Ni6GaTe2 [I4mm, no. 107] by DFT-r2SCAN → formation enthalpy -0.20 eV per atom
Rb2Hf3Te6 [C2/m, no. 12] by r2SCAN+rVV10 → formation enthalpy -1.07 eV per atom
La4Sn2I3 [P-3m1, no. 164] by optB86b-vdW → formation enthalpy -1.13 eV per atom
Hf4CN3 [R-3m] by DFT-r2SCAN → formation enthalpy -1.75 eV per atom
gadolinium oxynitrate [Cmme, no. 67] by r2SCAN+rVV10 → formation enthalpy -1.77 eV per atom
Mg2CdSe3 [Cc, no. 9] by DFT-r2SCAN → formation enthalpy -1.23 eV per atom
Y6Bi17WO36 [P1, no. 1] by DFT-r2SCAN → formation enthalpy -1.90 eV per atom
Ag2BeSiSe4 [I-4, no. 82] by DFT-HSE06 → formation enthalpy -0.51 eV per atom
ZrW17Se36 [P-6m2, no. 187] by r2SCAN+rVV10 → formation enthalpy -0.64 eV per atom
ZnGaAsS [R3m, no. 160] by DFT-PBEsol → formation enthalpy -0.53 eV per atom
Ba24Pt3HfTi20O72 [P3m1, no. 156] by DFT-r2SCAN → formation enthalpy -3.21 eV per atom
RuPt15B16 [Cm, no. 8] by DFT-r2SCAN → formation enthalpy -0.18 eV per atom